Computed values

formula, symmetry, theory, result
MgZnTeSe, R3m, "the study of doping limits (r²SCAN+rVV10, against HSE06's band edges)", n-type doping limit below the conduction band minimum 0.275 eV; p-type Fermi-level pinning energy above the valence-band maximum -0.37 eV
neodymium(III) tungstate, C2/c, "the study of doping limits (r²SCAN, against HSE06's band edges)", n-type doping limit below the conduction band minimum 0.35 eV; p-type Fermi-level pinning energy above the valence-band maximum 2.24 eV
BiTeCl, P63mc, "the study of doping limits (r²SCAN+rVV10, against HSE06's band edges)", n-type doping limit below the conduction band minimum 0.10 eV; p-type Fermi-level pinning energy above the valence-band maximum 0.31 eV
Cd2OS, I-42d, "the study of doping limits (r²SCAN, against HSE06's band edges)", n-type doping limit below the conduction band minimum -1.93 eV; p-type Fermi-level pinning energy above the valence-band maximum 0.63 eV
WMn2P12, C2/c, "the study of doping limits (r²SCAN, against HSE06's band edges)", n-type doping limit below the conduction band minimum -1.17 eV; p-type Fermi-level pinning energy above the valence-band maximum -0.64 eV
Ag2SnTe3, Cc, "the study of doping limits (r²SCAN+rVV10, against HSE06's band edges)", n-type doping limit below the conduction band minimum -0.076 eV; p-type Fermi-level pinning energy above the valence-band maximum -0.24 eV
defect chalcopyrite zinc gallium sulfide, -, "the study of doping limits (r²SCAN+rVV10, against HSE06's band edges)", n-type doping limit below the conduction band minimum 0.82 eV; p-type Fermi-level pinning energy above the valence-band maximum 1.10 eV
Tl2SnO3, Pnma, "the study of doping limits (r²SCAN, against HSE06's band edges)", n-type doping limit below the conduction band minimum 0.06 eV; p-type Fermi-level pinning energy above the valence-band maximum 0.33 eV
α-tetraphosphorus trisulfide, Pnma, "the study of doping limits (r²SCAN+rVV10, against HSE06's band edges)", n-type doping limit below the conduction band minimum 0.33 eV
CdZn3Se4, Pmn21, "the study of doping limits (r²SCAN+rVV10, against HSE06's band edges)", n-type doping limit below the conduction band minimum -0.176 eV; p-type Fermi-level pinning energy above the valence-band maximum -0.48 eV
K2ZnS2, Ibam, "the study of doping limits (r²SCAN, against HSE06's band edges)", n-type doping limit below the conduction band minimum 0.68 eV; p-type Fermi-level pinning energy above the valence-band maximum 0.11 eV; larger of the doping-limit offsets E_C − E_lim(n) and E_lim(p) − E_V 0.68 eV
AgHg2InTe4, I-42m, "the study of doping limits (r²SCAN+rVV10, against HSE06's band edges)", n-type doping limit below the conduction band minimum -0.15 eV; p-type Fermi-level pinning energy above the valence-band maximum 0.18 eV; lower of the n-type and p-type doping limits -0.15 eV
Ag2ZnGeTe4, I-4, "the study of doping limits (r²SCAN, against HSE06's band edges)", n-type doping limit below the conduction band minimum 0.211 eV; p-type Fermi-level pinning energy above the valence-band maximum -0.13 eV
Cu2HgSiSe2S2, C2, "the study of doping limits (r²SCAN, against HSE06's band edges)", n-type doping limit below the conduction band minimum 0.456 eV; p-type Fermi-level pinning energy above the valence-band maximum 0.03 eV
CdZnSeS, R3m, "the study of doping limits (r²SCAN, against HSE06's band edges)", n-type doping limit below the conduction band minimum -0.46 eV; p-type Fermi-level pinning energy above the valence-band maximum -0.39 eV; lower of the n-type and p-type doping limits -0.46 eV
Ti7GeO16, Pc, "the study of doping limits (r²SCAN, against HSE06's band edges)", n-type doping limit below the conduction band minimum 0.03 eV